HISS run on interstitial F in amorphous In-Ga-Zn oxide (In:Ga:Zn = 3:2:1), at a site where it rests at charge -1 as a fluoride ion, with F bonded to In at 2.17 Å, In at 2.17 Å, Fermi level at the conduction band minimum, against ½F2 (remark: a learned potential made the glass; not checked against measurements; one site in one model) finished: formation energy (charge -1) = -4.04 eV
r2SCAN run on O2_i molecule in a-In-Ga-Zn-O at an In:Ga:Zn atomic ratio of 3:1:1, void-adjacent site where it sits as triplet O2 in charge state 0, neither O bonded to a metal, EF at the CBM, relative to O2 gas (remark: a learned potential made the glass; not checked against measurements, and a related check on crystals missed; without dispersion; one site in one model; includes a lasting rearrangement of the glass) finished: formation energy (charge -1) = 0.50 eV, formation energy (charge -2) = 0.31 eV
r²SCAN+rVV10//rev-vdW-DF2 run on cyclo[CH(SiCl)CHCHCHCH] adsorbed on Sc/Si-terminated ScSi(010) (axes c < a < b) (remark: the same calculation in rev-vdW-DF2 missed its lab check; the program warned about an electronic state; some starts fell apart, so it may be short-lived) finished: formation energy (against HCl(g), SiH4(g), CH4(g) and H2(g)) = 5.35 eV
r²SCAN+rVV10//rev-vdW-DF2 run on C(CH2CH3)CH2CH2CH2CH2 ring adsorbed on Al/Ni-terminated NiAl(110) (remark: the same calculation in rev-vdW-DF2 missed its lab check) finished: formation energy (against CH4(g) and H2(g)) = 5.98 eV
RPBE//rev-vdW-DF2 run on CH2CNC on CH-precovered Ru(0001) (7.9 CH/nm²), supercell area of 1.02 nm² (remark: the same calculation in rev-vdW-DF2 missed its lab check on clean surfaces; the layer rearranges into a lower form than its reference) finished: formation energy (against CH4(g), NH3(g) and H2(g)) = 5.67 eV, change in adsorption energy from the clean surface (positive if weaker) = 0.49 eV
r2SCAN run on substitutional fluorine impurity (F_O) in amorphous InGaZnO4 prepared by melt quenching at 270 K/ps, site average, EF at the conduction-band edge, referenced to ½F2 and ½O2 (remark: a learned potential made the glass; not checked against measurements; some of its traps are shallow in r2SCAN, and may ionise in a larger cell) finished: formation energy (charge -1) = 0.59 eV
rev-vdW-DF2 run on CH2 adsorbed on the Si-terminated NiSi2(111) surface (remark: this method missed its lab check) finished: formation energy (against CH4(g) and H2(g)) = 1.07 eV
r²SCAN+rVV10//rev-vdW-DF2 run on CH2C(O)CHCO adsorbed on Rh(111) (remark: the same calculation in rev-vdW-DF2 missed its lab check; the slab's lower magnetic state isn't used) finished: formation energy (against CH4(g), H2O(g) and H2(g)) = 4.57 eV
r²SCAN+rVV10//rev-vdW-DF2 run on SiFI on MnP-type RhSi(011), Si-terminated, in the b < a < c axis setting (remark: the same calculation in rev-vdW-DF2 missed its lab check) finished: formation energy (against HF(g), SiH4(g), HI(g) and H2(g)) = -3.50 eV
RPBE//rev-vdW-DF2 run on SiC adsorbed on the Si-terminated TaSi2(10-12) surface (remark: the same calculation in rev-vdW-DF2 missed its lab check) finished: formation energy (against CH4(g), SiH4(g) and H2(g)) = 1.19 eV
rev-vdW-DF2 run on SiN(ads) on Si-terminated TiSi2(111), C54 phase (remark: this method missed its lab check) finished: formation energy (against NH3(g), SiH4(g) and H2(g)) = -0.38 eV
rev-vdW-DF2 run on Ru(Me-amd)(CO)2 adsorbed on Al-terminated RuAl(100), Me-amd: N,N'-dimethylacetamidinate (remark: this method missed its lab check; some starts fell apart, so it may be short-lived) finished: formation energy (against Ru(s), CH4(g), NH3(g), H2O(g) and H2(g)) = 5.22 eV